Computed values

* beta-SrGeP2O8, [010] axis strained uniaxially by -1%: mBEEF theoretical band gap Eg 5.34 eV
* In5Al3P8 (space group Cm): DFT-r2SCAN mean atomic volume 23.6 Å³ per atom
* SrNi (space group P6_3/mmc): revTPSS (remark: doubtful: it includes the strain energy of another functional's geometry) ΔEf 0.17 eV per atom
* MoRh (space group Cmmm): DFT-r2SCAN density of electronic states g(E) within roughly 0.2 eV on either side of the Fermi level 0.870 states/eV per atom, Fermi-surface average of vF 3.688 10⁵ m/s, unscreened plasma energy averaged over polarisation directions 5.395 eV, directionally averaged resistivity–mean free path product 8.125 10⁻¹⁶ Ω m²